First-principles data

compound & symmetry & case & theory & remark & isotropic average of the dilute-limit defect resistivity per at.% [μΩ cm per at.%] \\
\hline
orthorhombic titanium disilicide (TiSi2) & Cmcm, #63 & Si-site C, Si 4c site with nearest-neighbor Si at 2.51 Å & RPBE + defect scattering theory & not checked against measurements; another form has nearly the same energy & 15.9 \\